First-principles data

Formula, Symmetry, System, Method, Remark, Result
ordered Mg₀.₇₅Cd₀.₂₅Te, P4̄3m, "interstitial Ar (Arᵢ), ordered alloy", r2SCAN+rVV10 with HSE06 band edges, a lower state may be missing, sole stable charge state 0.00 e
oxygen interstitial defect in amorphous In-Ga-Zn oxide of metal composition In:Ga:Zn = 1:2:1, -, "where the defect of charge 0 is a peroxide species, first O coordinated to Ga at 1.87 Å and Zn at 2.22 Å, second to Zn at 1.96 Å and In at 2.15 Å", HSE06 (relaxed in HSE06), "a learned potential made the glass; not checked against measurements, and a related check on crystals missed; the RPA puts such levels lower in energy; one site in one model; includes a lasting rearrangement of the glass", (2-/0) CTL below the CBM 1.19 eV
HCOO on Rh(211) with 1.7 preadsorbed MeCp ligands per nm², -, 1.78 nm² surface supercell, rev-vdW-DF2, this method missed its lab check on clean surfaces; the layer has a lower arrangement that the search missed; the clean surface's cell may differ in width, shift in adsorption energy vs. the clean surface (positive if weaker) -0.13 eV
cubic BAs, F4̄3m, "C–Si complex (C_As–Si_B), energetically preferred configuration in each charge state", DD-r2SCAN, not checked against measurements, "relaxation volume in charge state 0 -4.7 Å^3; rate of change of formation energy with (001) in-plane biaxial tensile strain at charge 0 66 meV/%; rate of change of the formation energy with uniaxial-stress tensile strain along [110], q = 0, lowest value over orientations 27 meV/%; highest slope of formation energy vs. tensile strain among defect orientations, uniaxial stress along [110], charge 0 37 meV/%"